DFT results

trigonal Sr3YAl8 intermetallic (space group P3m1) / DFT-PBEsol / bulk modulus B 58 GPa
Mg2CdZn2Se5 (space group R3m), +1.5% biaxial strain in the (0001) plane, other dimensions held / DFT-r2SCAN / energy difference ΔE with respect to the unstrained lattice 4.393 meV atom⁻¹ / avg. in-plane stress (+ = tension) 1.794 GPa
orthorhombic TaAu intermetallic (space group Cmme), at 5 GPa / DFT-PBEsol / softest optical mode frequency at q = 0 (negative if unstable) 50.48 cm-1
orthorhombic ordered Al0.5In0.5Sc (space group Pmmm), on the lattice of MgSc2In / HSE12s / computed energy band gap 0.00 eV
MgZrZn (space group P4/nmm), +2.4% biaxial strain in the (001) plane / DFT-r2SCAN / cell volume per atom 19.6 Å^3/atom
WTaSi2 (space group P-6m2) / PET-OMAD-S (machine-learned potential) / C44 190.5 GPa / Poisson's ratio ν_H in the Hill approximation 0.349
trigonal Ge3SeTe2 (space group P3m1) / CHGNet 0.3.0 (machine-learned potential) / softest optical mode frequency at q = 0 (negative if unstable) 20.58 cm-1
rhombohedral cesium bismuth telluride CsBiTe2 (space group R-3m) / DFT-PBEsol / softest optical mode frequency at q = 0 (negative if unstable) 43.99 cm-1
Ti3CuN (space group P63/mmc), on the lattice of Ti3AuN / AM05 / computed energy band gap 0.00 eV
rhombohedral CaB2HfO6 (space group R-3c), -2.4% biaxial strain in the (0001) plane / SevenNet-0 (machine-learned potential) / cell volume per atom 11.3 Å^3/atom
ZnAsS3 (space group C2/m), on the lattice of ZnPS3 / r2SCAN+D3(BJ) / computed energy band gap 1.84 eV
trigonal strontium calcium selenide SrCa2Se3 (space group P-3m1) / GAM / bulk modulus B 41 GPa